Simulation summary

Q: What does r²SCAN give for PtNi3Ge4 (R3) (remark: doubtful: it includes the strain energy of another functional's geometry)?
A: The formation energy is -0.1 eV per atom.

Task: estimate the GGA-PBEsol result for HfW2Mo3C6 (P3m1).
Answer: formation energy -0.2 eV per atom

Task: estimate the r2SCAN+rVV10 result for SnZnS2 (Pm).
Answer: formation energy -0.6 eV per atom

Q: What does GGA-PBEsol give for FeCoNi (Imm2)?
A: The formation energy is 0.0 eV per atom.

Q: What does GGA-PBE give for Fe2MnNiB4 (Pm) (remark: doubtful: it includes the strain energy of another functional's geometry)?
A: The formation energy is -0.4 eV per atom.

Task: estimate the GGA-PBEsol result for InGa2P2As (Cm).
Answer: formation energy -0.3 eV per atom

Q: What does r2SCAN+D3(BJ) give for Sb2STe2 (Cm)?
A: The formation energy is -0.1 eV per atom.

Task: estimate the r²SCAN result for Lu2InGaO6 (P-6m2).
Answer: formation energy -2.9 eV per atom

Task: estimate the MACE-MPA-0 (machine-learned potential) result for K2TaBiO6 (Fm-3m).
Answer: formation energy -2.0 eV per atom

Q: What does GGA-PBE give for Ga2AlP3 (P63mc)?
A: The formation energy is -0.5 eV per atom.

Task: estimate the GGA-PBEsol result for HgZn5Se2Te4 (P3m1).
Answer: formation energy -0.4 eV per atom

Q: What does rSCAN give for In4PbTe3 (I4/mcm) (remark: doubtful: it includes the strain energy of another functional's geometry)?
A: The formation energy is -0.3 eV per atom.